Computed values

| crystal | space group | case | method | remark | result | measured |
|---|---|---|---|---|---|---|
| SrAl4SnO2(BO3)4 | P-1, #2 | - | HSE06 | - | computed VBM–CBM gap 5.5 eV | - |
| iron(II) molybdate | P-1, #2 | - | r2SCAN+U+rVV10 | - | max. atomic moment 3.44 μ_B; spontaneous magnetization 0.00 T; energy gain of the FM state over the most stable alternative spin configuration -1.1 meV per magnetic atom | - |
| La5IrS4 | I4/m, #87 | - | r2SCAN | - | ΔEf -2.1 eV per atom | - |
| Cs2Rb2NaSnWO3F9 | R3m, #160 | - | r2SCAN | - | modulus of rigidity 15 GPa; Young's modulus of elasticity 37 GPa | - |
| GaGe2Si15Te2 | Cmc21, #36 | - | r2SCAN+D4 | - | energy per unit area required to peel a layer from the bulk 14.7 meV/Å^2 | - |
| Ca2Si5N8 | P21, #4 | - | r2SCAN+U ΔSCF, scaled to measurement | - | estimated E_abs (Ce³⁺, lowest 4f→5d) 2.77 eV | - |
| Li3Ga6N7 | R-3m, #166 | - | HSE06 | - | computed VBM–CBM gap 2.4 eV | - |
| Li2SrBr4 | Imma, #74 | - | r2SCAN | - | bulk modulus 21 GPa | - |
| TiRu3Al2 | P-3m1 | (11-20) surface, sites: 1 | RPA, on RPBE's structures | - | fluorine adsorption energy in the random phase approximation -1.20 eV | - |
| Y2AuAlO5 | P31m, #157 | - | r2SCAN, averaged at 300 K, over all directions | - | average hole effective mass 1.11 mₑ | - |
| BeCo2Al6O12 | P-3m1, #164 | - | r2SCAN+U | - | cell volume per atom 9 Å³/atom | - |
| SrAl2ThO6 | P4/mmm, #123 | (101) facet | r2SCAN | - | specific surface energy 1.7 J/m2 | - |
| BaBeO2 | I-42d, #122 | - | HSE06 | - | computed VBM–CBM gap 5.1 eV | - |
| Ba4WO7 | P21 | - | B3LYP | - | magnetization M 0.0 μB/atom | - |
| Ag8WSb7Te16 | R-3m | - | r2SCAN | the magnetic order is undecided | magnetization M 0.1 μB/atom | - |
| RbLuO2 | R-3m, #166 | (10-14) facet | r2SCAN+rVV10 | about 2.5 eV less on a face of like energy | ionization potential (semilocal DFT) 3.75 eV; electron affinity χ from a semilocal functional 0.00 eV | - |
| Mo3B2 | P4/mbm, #127 | (201) facet | r2SCAN | - | specific surface energy 2.8 J/m2 | - |
| Zr5W2Ge2C6 | P63/mmc, #194 | - | r2SCAN | - | cell volume per atom 14 Å³/atom | - |
| Mg2Ta2W4Ru3 | I4/mmm, #139 | - | r2SCAN | - | D_calc 13.46 g/cm³; signed distance to the hull of all other phases (positive above) 114 meV per atom; cohesive energy Ec 6.52 eV per atom; DOS at the Fermi level 0.58 per eV per atom | - |
| LuAuO2 | R-3m, #166 | - | HSE06 | - | computed minimum vertical gap between the valence and conduction bands 3.55 eV; computed band gap with SOC 3.26 eV | - |
| Li3ThSnAs3 | R-3m, #166 | - | HSEsol | - | ΔEf -0.8 eV per atom | - |
| Zr6CuAu2 | Fmmm | - | r2SCAN | - | magnetization M 0.0 μB/atom | - |
| BaCoGaGe2 | I4mm, #107 | (101) facet | r2SCAN | - | specific surface energy 0.9 J/m2 | - |
| NaRhS2 | P-3m1, #164 | (10-11) facet | r2SCAN | - | specific surface energy 0.8 J/m2 | - |
| TbIr2P | Pnma, #62 | (210) facet | r2SCAN | - | specific surface energy 1.4 J/m2 | - |
| Sr12GdBi10Cu12ScS36 | Pm, #6 | (111) facet | r2SCAN | - | specific surface energy 0.5 J/m2 | - |
| ThPtSn | F-43m, #216 | point defect V_Pt⁰ | r2SCAN | - | change in net magnetic moment per vacancy 0.00 μ_B | - |
| Y2Mg3Ge3O12 | I41/acd, #142 | elements: metals | r2SCAN | - | minimum site-exchange energy of two unlike atoms -0.11 eV | - |
| Sr16CuHf15O45F3 | P1 | - | the study of doping limits (r2SCAN, against HSE06's band edges) | - | Fermi-level limit for hole doping, measured upward from the top of the valence band 0.18 eV; n-type Fermi-level limit below EC 2.90 eV | - |
| Ti6ON2 | P-31m, #162 | (2-1-11) facet, sites: 1 | RPA, on RPBE's structures | - | hydrogen adsorption energy in the random phase approximation -1.30 eV | - |
| lead(II) oxide | Pcca, #54 | - | r2SCAN+rVV10 | - | ΔEf -1.2 eV per atom | PbO (litharge, P4/nmm): formation enthalpy = -219 kJ/mol, or -1.13 eV/atom (298 K) |
| Ni(BF4)F | Pnma | (010) surface | r2SCAN+U+rVV10 | - | specific surface energy 0.5 J/m2 | - |